DFT results

silicon-I, substitutional Ir atom, spin magnetic moments of 1 and 0 μB in charge states 0 and -1, respectively by hybrid DFT (HSE06) (remark: such values missed their lab check) => emission width at 0 K (hole capture at charge -1) 0.11 eV
m-hafnium dioxide, Ti–N defect pair (Ti_Hf–Nᵢ), net spin moment: 0 μB for charge +1, 1 μB for charge 0, metastable defect configuration for charge 0 by DD-r2SCAN (remark: one charge is never the lowest (negative U); the host also self-traps holes; such values missed their lab check) => emission width at 0 K (hole capture at charge 0) 0.55 eV
4H-silicon carbide, vanadium-on-Si substitution adjacent to a Si vacancy, hk configuration on Si sites, total magnetic moment 1 μ_B for q = -2 and 0 μ_B for q = -3 by hybrid DFT (HSE06) (remark: the spin is unsure; may be a broken-symmetry spin state; such values missed their lab check) => emission width at 0 K (hole capture at charge -3) 0.36 eV
beta-Si3N4 (P63/m), B on Si's site next to Si on N's site, on the N site with 3 Si neighbours at a mean 1.73 Å, net spin 0 μB at charge +2 and 1 μB at charge +1 by HISS (remark: such values missed their lab check) => emission width at 0 K (electron capture at charge +2) 0.64 eV
α-aluminium oxide, Ga–vacancy defect pair (Ga_Al–V_O), net spin moment: 0 μB for charge +2, 1 μB for charge +1, metastable defect configuration for charge +1 by HISS (remark: one charge is never the lowest (negative U); such values missed their lab check) => emission width at 0 K (electron capture at charge +2) 0.75 eV, emission width at 0 K (hole capture at charge +1) 0.76 eV
monoclinic ZrO2 (P21/c), N on O's site, on the O site with 3 Zr neighbours at a mean 2.09 Å, net spin 1 μB at charge +2 and 0 μB at charge +1, in a metastable form at charge +1 by hybrid DFT (HSE06) (remark: it has rearranged away from the named sites; one charge is never the lowest (negative U); such values missed their lab check) => emission width at 0 K (electron capture at charge +2) 0.44 eV
wurtzite aluminum nitride (P6₃mc), Mg–vacancy defect pair (Mg_Al–V_Al), spin magnetic moments of 2 and 3 μB in charge states 0 and -1, respectively by DD-r2SCAN (remark: the spin is unsure; may be a broken-symmetry spin state; such values missed their lab check) => emission width at 0 K (hole capture at charge -1) 0.55 eV